DFT results

PBEsol gives the band of the bend of OH bonded to Si (mixed with the motion of the slab's own bonds; the higher in wavenumber of 2 such; one mode per cell) at the reacting site before the step O-H* + Si2Cl6 → O-Si(SiCl3)Cl2* + HCl (SiCl3 = trichlorosilyl) on amorphous SiO2 with 4.1 OH per nm² (1.5 nm² cell) (remark: not checked against measurements; one small patch, and a learned potential made the glass; less sure, as it couples to atoms that were held; rough, from few k-points) an absolute IR intensity A per cell (E ∥ surface, both directions summed) of 280 km/mol.
PBEsol gives the band of the Si-H stretch of SiH bonded to three Si (2 modes per cell) beside the reacting site before the step AsH3(g) → AsH2* + H* (at two bonded surface atoms (bare Ge and bare Ge)) on otherwise H-passivated (110) surface of Si (supercell cross-section 1.3 nm²) (remark: not checked against measurements; rough, from few k-points) an absolute IR intensity A per cell (E ∥ surface, both directions summed) of 150 km/mol.